First-principles data

According to DFT (PBEsol), a (100)-oriented surface of AgNiIn (I4mm, tetragonal) (4.7 Å film) has a specific surface energy of 1.36 J/m^2.